First-principles data

Calculations on the band of the antisymmetric Si-O stretch of O bonded to two Si (mixed with the rock of CH3 bonded to N; one mode per cell) at the reacting site after the step O-H* + SiMe2(NMe2)2 → O-SiMe(NMe2)2* + CH4 on α-cristobalite SiO2(101) with 4.9 single silanols per nm² (1.6 nm² cell) with r2SCAN+rVV10 (remark: such values missed their lab check in r2SCAN+rVV10; the product may have lower forms) yield a harm. freq. of 1125 1/cm.

With rev-vdW-DF2, we obtain for the band of the antisymmetric stretch of H bonded to two Si (one mode per cell) at the reacting site after the step SiH2Cl* → SiH* + HCl(g) (at two bonded surface atoms (Si-SiH2Cl and Si-H)) on otherwise H-terminated Si(110) (supercell cross-section 1.3 nm²) (remark: the product may have lower forms) a harm. freq. of 1525 1/cm.

With GGA-PBEsol, we obtain for the band of the antisymmetric deformation of CH3 bonded to O (6 modes per cell) at the reacting site after the step N-H* + Hf(OMe)4 → N-Hf(OMe)3* + MeOH on β-Si3N4(0001) (NH2: 6.0 nm⁻², NH: 6.0 nm⁻²) (supercell cross-section 1.5 nm²) (remark: such values missed their lab check in r2SCAN+rVV10; the product may have lower forms) an intensity-weighted mean harmonic frequency of 1416 1/cm.

With GGA-PBEsol, we obtain for the band of the bend of OH bonded to two Hf (the higher in wavenumber of 2 such; one mode per cell) at the reacting site before the step O-H* + ZnEt2 → O-ZnEt* + C2H6 on hydroxylated m-HfO2(-111) with 2.3 terminal and 2.3 bridging OH groups per nm² (supercell cross-section 1.3 nm²) (remark: such values missed their lab check in r2SCAN+rVV10) a harm. freq. of 1147 1/cm.

With r2SCAN+rVV10, we obtain for the band of the skeletal bend at CH bonded to two C and Hf (mixed with the skeletal bend at Hf bonded to six C and four O; bend of CH bonded to two C and Hf; the higher in wavenumber of 2 such; one mode per cell) at the reacting site after the step O-H* + Hf(MeCp)2Me(OMe) → O-Hf(MeCp)2(OMe)* + CH4 on hydroxylated α-Al2O3(0001), with 15.3 bridging OH per nm² (1.4 nm² cell) (remark: such values missed their lab check in r2SCAN+rVV10; the product may have lower forms) a harm. freq. of 872 1/cm.